Relaxed structures from a DFT study of Al substituting for Ni at the coincidence interface of Si-terminated NiSi2(111) with N-terminated TiN(111)

They can include metastable forms and reference structures, such as a clean host or a free molecule. Learned potentials proposed many of the starting structures, and made any amorphous part.

A periodic cell (AlN48Ni35Si72Ti36), relaxed in r2SCAN with the first 45 atoms held:
192
Lattice="9.52 3.2978 0 -7.616 6.5957 0 -0.0159 -0.3525 24.9285" pbc="T T T"
Ti 0.306 1.656 19.233
Ti 2.287 3.661 19.218
Ti -0.454 4.377 19.205
Ti -3.348 4.911 19.335
Ti -6.318 5.461 19.349
Ti 3.211 0.944 19.36
Ti -2.504 2.222 19.355
Ti 8.033 2.756 19.421
Ti 5.094 3.204 19.421
Ti 4.212 5.913 19.357
Ti 1.45 6.527 19.365
Ti -1.447 7.036 19.392
N 1.895 2.041 20.399
N -0.888 2.814 20.391
N 1.159 4.834 20.39
N 4.813 1.485 20.456
N 6.697 3.858 20.46
N -1.688 5.34 20.525
N 0.177 7.631 20.457
N 0.099 0.089 20.561
N -3.789 3.319 20.61
N 3.753 4.257 20.557
N -4.71 5.871 20.609
N 3.059 7.093 20.62
Si -4.98 4.329 21.495
Si 1.004 1.163 21.707
Si -1.187 4.036 21.697
Si 2.369 4.491 21.696
Si 6.536 4.207 22.139
Si 0.58 7.601 22.135
Si -3.011 7.752 22.138
Ni -3.132 3.182 22.677
Ni -4.908 6.486 22.681
Ni 2.627 6.594 22.68
Ni 0.74 3.223 22.897
Ni 8.427 3.162 22.915
Ni 4.562 3.312 22.918
Ni -1.251 6.493 22.939
Si -1.142 2.089 23.432
Si 2.664 2.154 23.442
Si 0.696 5.419 23.445
Si 6.453 2.124 23.494
Si -3.08 5.336 23.52
Si 4.481 5.473 23.521
Si 2.723 8.744 23.526
Si -3.103 3.576 0.051
Si -4.941 6.859 0.054
Si 2.647 6.925 0.056
Si 0.74 3.588 0.175
Si 4.517 3.639 0.192
Si 8.405 3.596 0.189
Si -1.192 6.839 0.205
Ni 2.651 2.446 0.897
Ni -1.203 2.507 0.895
Ni 6.444 2.493 0.891
Ni 0.763 5.813 0.902
Ni 4.521 5.836 0.946
Ni 2.681 9.094 0.949
Ni -3.093 5.744 0.951
Si 2.635 4.677 1.642
Si 0.724 1.407 1.658
Si -4.983 4.701 1.725
Si -1.16 4.692 1.666
Si 6.429 4.704 1.651
Si -3.075 7.965 1.667
Si 0.748 8.001 1.657
Si -1.196 2.51 3.224
Si 2.622 2.495 3.224
Si 6.423 2.503 3.227
Si 0.719 5.802 3.225
Si 4.529 5.835 3.246
Si 2.625 9.11 3.248
Si -3.11 5.791 3.255
Ni 2.63 4.696 3.946
Ni 0.7 1.422 3.98
Ni -5.008 4.731 4.048
Ni -1.186 4.703 3.996
Ni 6.429 4.708 3.961
Ni -3.101 7.991 3.991
Ni 0.708 8 3.972
Si 4.544 3.618 4.746
Si -3.098 3.596 4.769
Si 0.718 3.612 4.761
Si 8.32 3.62 4.753
Si -5.038 6.939 4.815
Si -1.199 6.888 4.765
Si 2.614 6.894 4.753
Si 2.644 4.726 6.29
Si -3.131 8.017 6.321
Si 0.671 7.988 6.294
Si 0.601 1.497 6.407
Si -1.223 4.629 6.402
Si -5.059 4.785 6.356
Si 6.477 4.758 6.357
Ni 8.296 3.547 7.014
Ni -3.209 3.641 7.019
Ni 4.552 3.617 7.005
Ni 0.766 3.682 7.018
Ni 2.588 6.916 7.036
Ni -1.245 6.895 7.053
Ni -5.063 6.998 7.128
Si 6.423 2.494 7.837
Si 0.632 5.829 7.828
Si -3.156 5.862 7.827
Si 2.578 9.157 7.844
Si 2.627 2.595 7.904
Si 4.465 5.798 7.98
Ni -1.186 2.538 8.319
Si 4.615 3.59 9.32
Si 8.286 3.645 9.34
Si -3.095 3.746 9.254
Si 0.651 3.711 9.347
Si 2.289 7.1 9.302
Si -1.301 6.982 9.473
Si -5.15 7.126 9.586
Ni 6.414 2.543 10.13
Ni 0.532 5.857 10.116
Ni -3.218 5.968 10.078
Ni 0.4 1.657 10.211
Ni 2.688 2.78 10.212
Ni 2.529 9.075 10.186
Al 3.036 5.109 10.319
Si -5.025 4.517 10.424
Si -1.522 2.717 10.731
Si 4.538 1.504 11.221
Si -1.438 5.074 11.322
Si 0.453 7.892 11.254
Si 6.612 4.213 11.517
Si 4.277 6.11 12.244
Si 0.411 1.602 12.336
Si 2.324 3.759 12.319
Si -6.21 5.455 12.315
N 4.774 1.559 13.005
N -1.756 5.347 13.042
N 0.193 7.679 13.02
N 3.056 7.148 13.133
N 0.246 0.002 13.161
N 1.909 2.211 13.168
N -3.843 3.157 13.226
N 6.745 3.813 13.187
N 3.8 4.42 13.162
N 1.169 4.776 13.199
N -4.798 5.955 13.242
N -0.756 2.551 13.263
Ti -0.176 5.96 14.145
Ti -3.087 6.481 14.133
Ti 6.431 2.06 14.206
Ti -2.15 3.714 14.21
Ti -1.236 0.984 14.411
Ti 3.656 2.62 14.369
Ti 5.467 4.808 14.397
Ti 1.62 8.175 14.38
Ti 1.736 0.513 14.53
Ti 0.683 3.269 14.484
Ti -4.936 4.344 14.505
Ti 2.607 5.465 14.487
N -0.571 4.354 15.543
N -1.482 7.052 15.471
N 3.334 1.005 15.594
N 0.39 1.571 15.645
N -2.473 2.113 15.586
N 7.994 2.658 15.591
N 5.176 3.178 15.589
N 2.336 3.769 15.626
N -3.35 4.87 15.556
N 1.334 6.556 15.584
N -6.267 5.438 15.655
N 4.212 5.964 15.66
Ti -1.818 5.431 16.741
Ti 4.853 1.552 16.829
Ti 2.013 2.124 16.848
Ti -0.88 2.664 16.825
Ti -3.733 3.207 16.85
Ti 1.035 4.916 16.816
Ti 0.117 7.634 16.834
Ti 0.092 -0.08 16.873
Ti 6.724 3.752 16.859
Ti 3.906 4.332 16.867
Ti -4.62 5.966 16.851
Ti 2.95 7.107 16.884
N 0.716 3.236 17.994
N -2.138 3.81 18.038
N 1.667 0.465 18.065
N -1.244 1.037 18.081
N 6.434 2.119 18.14
N 3.614 2.619 18.082
N -4.98 4.33 18.107
N 5.474 4.854 18.117
N 2.644 5.425 18.065
N -0.204 6.02 18.061
N -3.046 6.519 18.095
N 1.656 8.192 18.118

A periodic cell (AlN48Ni35Si72Ti36), relaxed in r2SCAN with the first 45 atoms held:
192
Lattice="9.52 3.2978 0 -7.616 6.5957 0 -0.0159 -0.3525 24.9285" pbc="T T T"
Ti 0.306 1.656 19.233
Ti 2.287 3.661 19.218
Ti -0.454 4.377 19.205
Ti -3.348 4.911 19.335
Ti -6.318 5.461 19.349
Ti 3.211 0.944 19.36
Ti -2.504 2.222 19.355
Ti 8.033 2.756 19.421
Ti 5.094 3.204 19.421
Ti 4.212 5.913 19.357
Ti 1.45 6.527 19.365
Ti -1.447 7.036 19.392
N 1.895 2.041 20.399
N -0.888 2.814 20.391
N 1.159 4.834 20.39
N 4.813 1.485 20.456
N 6.697 3.858 20.46
N -1.688 5.34 20.525
N 0.177 7.631 20.457
N 0.099 0.089 20.561
N -3.789 3.319 20.61
N 3.753 4.257 20.557
N -4.71 5.871 20.609
N 3.059 7.093 20.62
Si -4.98 4.329 21.495
Si 1.004 1.163 21.707
Si -1.187 4.036 21.697
Si 2.369 4.491 21.696
Si 6.536 4.207 22.139
Si 0.58 7.601 22.135
Si -3.011 7.752 22.138
Ni -3.132 3.182 22.677
Ni -4.908 6.486 22.681
Ni 2.627 6.594 22.68
Ni 0.74 3.223 22.897
Ni 8.427 3.162 22.915
Ni 4.562 3.312 22.918
Ni -1.251 6.493 22.939
Si -1.142 2.089 23.432
Si 2.664 2.154 23.442
Si 0.696 5.419 23.445
Si 6.453 2.124 23.494
Si -3.08 5.336 23.52
Si 4.481 5.473 23.521
Si 2.723 8.744 23.526
Si -3.083 3.589 0.057
Si -4.925 6.87 0.059
Si 2.671 6.937 0.061
Si 0.762 3.602 0.181
Si 4.535 3.65 0.199
Si 8.426 3.609 0.194
Si -1.168 6.852 0.211
Ni -1.182 2.521 0.904
Ni 2.669 2.457 0.919
Ni 6.467 2.507 0.901
Ni 0.795 5.828 0.914
Ni -3.073 5.764 0.963
Ni 4.549 5.85 0.956
Ni 2.704 9.107 0.954
Si 0.742 1.417 1.678
Si -4.96 4.716 1.741
Si -1.132 4.712 1.666
Si 2.669 4.69 1.663
Si 6.455 4.716 1.673
Si -3.048 7.984 1.691
Si 0.775 8.018 1.672
Si -1.158 2.539 3.238
Si 6.471 2.527 3.248
Si 0.777 5.824 3.24
Si 2.659 2.507 3.254
Si -3.071 5.82 3.272
Si 4.576 5.855 3.263
Si 2.666 9.129 3.262
Ni 0.72 1.435 4.009
Ni -1.135 4.745 3.988
Ni 2.696 4.708 3.981
Ni 6.477 4.733 3.995
Ni -3.049 8.02 4.028
Ni 0.759 8.023 3.991
Ni -4.969 4.751 4.072
Si -3.037 3.635 4.767
Si 0.76 3.633 4.758
Si 4.611 3.638 4.813
Si 8.355 3.629 4.817
Si -1.138 6.921 4.807
Si 2.654 6.916 4.787
Si -4.999 6.968 4.83
Si 2.715 4.738 6.323
Si 0.741 8.013 6.334
Si -1.138 4.696 6.401
Si -5.008 4.802 6.385
Si 6.536 4.81 6.402
Si -3.059 8.059 6.365
Si 0.619 1.511 6.461
Ni -3.111 3.72 7.009
Ni 0.826 3.714 6.998
Ni 4.639 3.648 7.111
Ni 8.303 3.554 7.099
Ni -1.151 6.947 7.1
Ni 2.651 6.912 7.079
Ni -5.032 7.019 7.128
Si -3.083 5.918 7.817
Si 2.692 2.645 7.911
Si 0.724 5.847 7.902
Si 4.573 5.851 7.867
Si 2.612 9.105 7.896
Si 6.446 2.54 8.094
Ni -1.108 2.571 8.296
Si 0.786 3.709 9.298
Si -3 3.804 9.26
Si 8.303 3.727 9.409
Si 4.602 3.713 9.533
Si 2.582 6.812 9.476
Si -5.156 7.157 9.497
Si -1.177 7.14 9.572
Ni 4.689 5.913 10.149
Ni -3.13 6.106 10.062
Ni 0.492 1.628 10.214
Ni 2.696 2.782 10.201
Ni 0.566 5.809 10.163
Ni 2.516 9.006 10.172
Si -4.907 4.839 10.496
Si -1.265 2.883 10.624
Al 6.597 2.882 11.099
Si 4.411 1.546 11.237
Si -1.431 5.162 11.331
Si 0.72 7.703 11.318
Si 6.46 5.351 11.83
Si 2.265 3.759 12.204
Si 4.118 6.033 12.245
Si 0.388 1.594 12.332
Si -6.214 5.479 12.335
N 6.675 3.863 12.844
N 4.745 1.576 13.001
N 3.725 4.457 13.048
N 0.211 7.658 13.048
N 0.237 -0.009 13.15
N -1.771 5.352 13.051
N 5.704 6.386 13.093
N 3.045 7.155 13.102
N 1.881 2.212 13.154
N 1.137 4.779 13.17
N -0.781 2.548 13.264
N -4.793 5.951 13.264
Ti -3.082 6.511 14.138
Ti 6.412 2.101 14.202
Ti -0.182 5.975 14.151
Ti 3.607 2.629 14.347
Ti -2.101 3.748 14.29
Ti -1.287 0.967 14.364
Ti 5.452 4.765 14.394
Ti 1.607 8.185 14.401
Ti 1.73 0.524 14.528
Ti 0.671 3.269 14.457
Ti -4.926 4.337 14.489
Ti 2.581 5.448 14.475
N -1.49 7.062 15.468
N 3.324 1.009 15.591
N 0.368 1.563 15.627
N -2.487 2.1 15.569
N 7.986 2.66 15.583
N 5.16 3.167 15.577
N 2.321 3.769 15.609
N -0.573 4.359 15.55
N -3.36 4.875 15.562
N -6.254 5.422 15.638
N 4.214 5.954 15.623
N 1.33 6.554 15.587
Ti 4.842 1.563 16.812
Ti 2.011 2.13 16.845
Ti -0.891 2.649 16.814
Ti -3.739 3.188 16.835
Ti 3.908 4.333 16.845
Ti 1.02 4.905 16.808
Ti -1.833 5.424 16.75
Ti -4.628 5.96 16.848
Ti 0.105 7.635 16.825
Ti 0.089 -0.087 16.862
Ti 6.73 3.75 16.851
Ti 2.957 7.093 16.873
N 0.708 3.232 17.991
N -2.142 3.808 18.034
N 1.664 0.465 18.057
N -1.245 1.029 18.078
N 6.434 2.121 18.135
N 3.609 2.62 18.08
N -4.979 4.323 18.099
N 5.472 4.848 18.111
N 2.639 5.419 18.056
N -0.21 6.021 18.059
N -3.048 6.525 18.093
N 1.659 8.187 18.11

A periodic cell (AlN48Ni35Si72Ti36), relaxed in r2SCAN with the first 45 atoms held:
192
Lattice="9.52 3.2978 0 -7.616 6.5957 0 -0.0159 -0.3525 24.9285" pbc="T T T"
Ti 0.306 1.656 19.233
Ti 2.287 3.661 19.218
Ti -0.454 4.377 19.205
Ti -3.348 4.911 19.335
Ti -6.318 5.461 19.349
Ti 3.211 0.944 19.36
Ti -2.504 2.222 19.355
Ti 8.033 2.756 19.421
Ti 5.094 3.204 19.421
Ti 4.212 5.913 19.357
Ti 1.45 6.527 19.365
Ti -1.447 7.036 19.392
N 1.895 2.041 20.399
N -0.888 2.814 20.391
N 1.159 4.834 20.39
N 4.813 1.485 20.456
N 6.697 3.858 20.46
N -1.688 5.34 20.525
N 0.177 7.631 20.457
N 0.099 0.089 20.561
N -3.789 3.319 20.61
N 3.753 4.257 20.557
N -4.71 5.871 20.609
N 3.059 7.093 20.62
Si -4.98 4.329 21.495
Si 1.004 1.163 21.707
Si -1.187 4.036 21.697
Si 2.369 4.491 21.696
Si 6.536 4.207 22.139
Si 0.58 7.601 22.135
Si -3.011 7.752 22.138
Ni -3.132 3.182 22.677
Ni -4.908 6.486 22.681
Ni 2.627 6.594 22.68
Ni 0.74 3.223 22.897
Ni 8.427 3.162 22.915
Ni 4.562 3.312 22.918
Ni -1.251 6.493 22.939
Si -1.142 2.089 23.432
Si 2.664 2.154 23.442
Si 0.696 5.419 23.445
Si 6.453 2.124 23.494
Si -3.08 5.336 23.52
Si 4.481 5.473 23.521
Si 2.723 8.744 23.526
Si -3.107 3.558 0.048
Si -4.944 6.843 0.051
Si 2.648 6.906 0.052
Si 0.73 3.569 0.173
Si 4.513 3.618 0.19
Si 8.402 3.573 0.186
Si -1.197 6.821 0.205
Ni 2.643 2.428 0.886
Ni -1.215 2.479 0.891
Ni 6.441 2.474 0.892
Ni -3.102 5.721 0.949
Ni 0.764 5.794 0.894
Ni 4.521 5.81 0.946
Ni 2.68 9.069 0.941
Si 0.719 1.381 1.644
Si -1.163 4.668 1.643
Si 2.633 4.653 1.639
Si -4.99 4.671 1.725
Si 6.422 4.679 1.666
Si -3.082 7.944 1.654
Si 0.746 7.978 1.65
Si -1.214 2.468 3.215
Si 2.615 2.46 3.21
Si 6.416 2.47 3.228
Si -3.125 5.75 3.248
Si 0.718 5.768 3.212
Si 4.522 5.791 3.248
Si 2.619 9.069 3.238
Ni 2.623 4.656 3.943
Ni 0.688 1.382 3.951
Ni -1.187 4.665 3.953
Ni 6.416 4.666 3.995
Ni -3.114 7.952 3.965
Ni 0.705 7.962 3.964
Ni -5.026 4.68 4.055
Si 0.706 3.563 4.734
Si -1.21 6.848 4.727
Si -3.094 3.567 4.753
Si 4.527 3.562 4.762
Si 8.32 3.574 4.751
Si 2.595 6.846 4.764
Si -5.05 6.898 4.792
Si -1.22 4.601 6.337
Si 2.631 4.657 6.284
Si 0.677 7.933 6.289
Si -3.14 7.963 6.301
Si 0.598 1.414 6.359
Si -5.075 4.706 6.361
Si 6.474 4.711 6.406
Ni 4.52 3.542 7.037
Ni 8.294 3.48 7.007
Ni -3.18 3.637 7.001
Ni 0.745 3.607 6.98
Ni -1.237 6.843 6.988
Ni 2.573 6.836 7.063
Ni -5.079 6.924 7.085
Si 4.509 5.731 7.81
Si -3.161 5.83 7.81
Si 0.621 5.773 7.805
Si 6.404 2.431 7.852
Si 2.571 9.05 7.856
Si 2.563 2.541 7.993
Ni -1.278 2.423 8.296
Si 0.504 3.594 9.236
Si -3.141 3.623 9.263
Si 8.247 3.562 9.339
Si -1.271 6.863 9.353
Si 2.422 6.855 9.416
Al 4.545 3.446 9.491
Si -5.208 7.107 9.503
Ni 6.487 2.382 10.148
Ni 0.496 5.724 10.095
Ni 4.424 5.789 10.1
Ni -3.232 5.954 10.07
Ni 0.395 1.567 10.155
Ni 2.462 8.965 10.166
Si 2.473 4.483 10.251
Si -5.006 4.691 10.484
Si -1.493 2.657 10.734
Si -1.483 5.043 11.33
Si 0.466 7.74 11.274
Si -2.817 7.92 11.266
Si 6.521 4.228 11.429
Si 0.423 1.623 12.291
Si -6.204 5.456 12.34
Si 4.307 6.042 12.293
Si 2.267 3.893 12.4
N 4.8 1.537 13.016
N 0.202 7.649 13.047
N 0.26 0.015 13.127
N 1.924 2.279 13.067
N 6.706 3.83 13.135
N 3.789 4.469 13.136
N -1.755 5.342 13.057
N 3.076 7.138 13.121
N -0.749 2.558 13.243
N -3.833 3.174 13.259
N 1.131 4.834 13.291
N -4.792 5.964 13.267
Ti 6.437 2.083 14.207
Ti -2.156 3.717 14.222
Ti -0.206 5.979 14.186
Ti -3.095 6.48 14.18
Ti 3.666 2.622 14.344
Ti -1.252 0.987 14.364
Ti 5.492 4.811 14.417
Ti 1.62 8.188 14.387
Ti 1.734 0.52 14.528
Ti 0.672 3.264 14.494
Ti -4.932 4.353 14.513
Ti 2.607 5.505 14.529
N -1.482 7.065 15.491
N 3.333 1.019 15.589
N 0.389 1.574 15.631
N -2.465 2.112 15.585
N 7.996 2.67 15.584
N 5.172 3.182 15.586
N 2.341 3.774 15.619
N -0.569 4.354 15.557
N -3.346 4.871 15.572
N 1.331 6.572 15.607
N -6.266 5.451 15.655
N 4.215 5.974 15.673
Ti 4.856 1.56 16.825
Ti 2.02 2.13 16.843
Ti -0.879 2.658 16.819
Ti 1.043 4.918 16.828
Ti -1.813 5.429 16.76
Ti -4.62 5.976 16.849
Ti 0.117 7.64 16.84
Ti 0.089 -0.063 16.864
Ti -3.733 3.216 16.855
Ti 6.727 3.755 16.852
Ti 3.904 4.331 16.87
Ti 2.954 7.123 16.898
N 0.716 3.235 17.994
N -2.135 3.81 18.043
N 1.666 0.469 18.064
N -1.247 1.038 18.084
N 6.434 2.124 18.142
N 3.614 2.621 18.083
N -4.975 4.338 18.112
N 5.476 4.855 18.116
N 2.648 5.431 18.068
N -0.204 6.026 18.066
N -3.045 6.522 18.096
N 1.657 8.202 18.12

A periodic cell (N48Ni36Si72Ti36), relaxed in r2SCAN with the first 45 atoms held:
192
Lattice="9.52 3.2978 0 -7.616 6.5957 0 -0.0159 -0.3525 24.9285" pbc="T T T"
Ti 0.306 1.656 19.233
Ti 2.287 3.661 19.218
Ti -0.454 4.377 19.205
Ti -3.348 4.911 19.335
Ti -6.318 5.461 19.349
Ti 3.211 0.944 19.36
Ti -2.504 2.222 19.355
Ti 8.033 2.756 19.421
Ti 5.094 3.204 19.421
Ti 4.212 5.913 19.357
Ti 1.45 6.527 19.365
Ti -1.447 7.036 19.392
N 1.895 2.041 20.399
N -0.888 2.814 20.391
N 1.159 4.834 20.39
N 4.813 1.485 20.456
N 6.697 3.858 20.46
N -1.688 5.34 20.525
N 0.177 7.631 20.457
N 0.099 0.089 20.561
N -3.789 3.319 20.61
N 3.753 4.257 20.557
N -4.71 5.871 20.609
N 3.059 7.093 20.62
Si -4.98 4.329 21.495
Si 1.004 1.163 21.707
Si -1.187 4.036 21.697
Si 2.369 4.491 21.696
Si 6.536 4.207 22.139
Si 0.58 7.601 22.135
Si -3.011 7.752 22.138
Ni -3.132 3.182 22.677
Ni -4.908 6.486 22.681
Ni 2.627 6.594 22.68
Ni 0.74 3.223 22.897
Ni 8.427 3.162 22.915
Ni 4.562 3.312 22.918
Ni -1.251 6.493 22.939
Si -1.142 2.089 23.432
Si 2.664 2.154 23.442
Si 0.696 5.419 23.445
Si 6.453 2.124 23.494
Si -3.08 5.336 23.52
Si 4.481 5.473 23.521
Si 2.723 8.744 23.526
Si -3.099 3.556 0.051
Si -4.935 6.838 0.057
Si 2.656 6.905 0.056
Si 0.744 3.567 0.178
Si 4.525 3.617 0.195
Si 8.413 3.572 0.191
Si -1.188 6.817 0.208
Ni 2.658 2.424 0.895
Ni -1.201 2.48 0.897
Ni 6.454 2.469 0.898
Ni 0.773 5.794 0.9
Ni 2.689 9.064 0.95
Ni -3.091 5.717 0.959
Ni 4.531 5.811 0.956
Si 2.644 4.651 1.646
Si 0.732 1.377 1.655
Si -4.979 4.671 1.746
Si -1.149 4.666 1.66
Si 6.436 4.675 1.671
Si -3.068 7.937 1.669
Si 0.758 7.974 1.672
Si 2.642 2.449 3.225
Si -1.184 2.463 3.226
Si 6.443 2.461 3.241
Si 0.742 5.764 3.226
Si -3.099 5.741 3.266
Si 4.544 5.79 3.263
Si 2.641 9.06 3.256
Ni 2.646 4.648 3.949
Ni 0.715 1.373 3.963
Ni -1.155 4.66 3.978
Ni 6.444 4.661 3.996
Ni -3.081 7.942 3.985
Ni 0.73 7.953 3.998
Ni -5.003 4.681 4.084
Si -3.067 3.559 4.766
Si 0.741 3.55 4.763
Si 4.556 3.557 4.766
Si 8.347 3.572 4.776
Si -1.183 6.843 4.775
Si 2.62 6.833 4.795
Si -5.02 6.902 4.831
Si 2.67 4.645 6.298
Si 0.696 7.93 6.341
Si -3.098 7.966 6.334
Si 0.638 1.408 6.387
Si -1.171 4.595 6.367
Si -5.038 4.697 6.398
Si 6.513 4.702 6.415
Ni 8.324 3.478 7.03
Ni -3.136 3.623 7.007
Ni 0.801 3.588 7.01
Ni 4.57 3.56 7.009
Ni -1.206 6.836 7.055
Ni 2.61 6.816 7.093
Ni -5.038 6.935 7.132
Si -3.127 5.811 7.826
Si 0.661 5.751 7.848
Si 6.368 2.466 7.925
Si 4.549 5.69 7.86
Si 2.605 9.032 7.874
Si 2.694 2.578 8.137
Ni -1.227 2.411 8.304
Si -3.092 3.609 9.262
Si 0.541 3.561 9.256
Si 8.297 3.527 9.356
Si -1.197 6.809 9.451
Si 2.504 6.767 9.45
Si -5.159 7.046 9.53
Ni 4.45 3.243 9.551
Ni 0.595 5.639 10.144
Ni 4.539 5.739 10.145
Ni -3.195 5.914 10.08
Ni 0.456 1.526 10.16
Ni 6.592 2.328 10.157
Si 2.648 4.317 10.206
Ni 2.516 8.907 10.172
Si -4.955 4.637 10.508
Si -1.472 2.585 10.72
Si -2.873 8.051 11.171
Si 6.389 4.224 11.348
Si -1.465 4.982 11.328
Si 0.539 7.706 11.263
Si 0.419 1.614 12.295
Si -6.212 5.451 12.333
Si 4.31 6.039 12.308
Si 2.267 3.894 12.381
N 4.782 1.549 12.964
N -1.755 5.331 13.043
N 0.214 7.638 13.034
N 0.251 0.011 13.128
N 1.917 2.279 13.066
N 6.673 3.84 13.088
N 3.779 4.473 13.147
N 3.076 7.135 13.127
N -0.755 2.554 13.24
N -3.835 3.18 13.275
N 1.131 4.834 13.275
N -4.8 5.963 13.259
Ti -3.096 6.491 14.14
Ti 6.424 2.087 14.158
Ti -2.162 3.718 14.22
Ti -0.208 5.98 14.171
Ti -1.281 0.98 14.335
Ti 3.66 2.621 14.327
Ti 5.487 4.807 14.41
Ti 1.615 8.19 14.386
Ti 1.728 0.519 14.525
Ti 0.669 3.262 14.486
Ti -4.936 4.357 14.516
Ti 2.603 5.503 14.529
N -1.488 7.068 15.466
N 3.331 1.02 15.576
N 0.383 1.573 15.625
N -2.469 2.111 15.58
N 7.988 2.67 15.57
N 5.168 3.18 15.575
N 2.336 3.773 15.616
N -0.57 4.355 15.551
N -3.348 4.877 15.565
N 1.326 6.572 15.603
N -6.271 5.452 15.654
N 4.212 5.975 15.674
Ti 4.854 1.559 16.816
Ti 2.019 2.133 16.841
Ti -0.881 2.656 16.815
Ti 6.725 3.754 16.847
Ti 1.037 4.918 16.826
Ti -1.816 5.431 16.753
Ti -4.62 5.979 16.846
Ti 0.112 7.642 16.833
Ti 0.088 -0.061 16.861
Ti -3.735 3.213 16.854
Ti 3.9 4.333 16.868
Ti 2.951 7.126 16.898
N 0.714 3.234 17.991
N -2.135 3.81 18.039
N 1.665 0.47 18.061
N -1.249 1.037 18.081
N 6.432 2.124 18.138
N 3.614 2.621 18.079
N -4.976 4.339 18.11
N 5.474 4.854 18.114
N 2.646 5.431 18.066
N -0.206 6.027 18.063
N -3.046 6.523 18.092
N 1.653 8.203 18.117
